First-principles data

| compound | symmetry | method | n_max − n_min | real part of the refractive index |
|---|---|---|---|---|
| Ti2Ba3O7 | I4/mmm | r2SCANh, of the electrons alone, at long wavelengths | 0.043 | 2.200 |
| Gd3SbO7 | Cmcm | HSE06, on the structure from r2SCAN, of the electrons alone, at long wavelengths | 0.007 | 1.973 |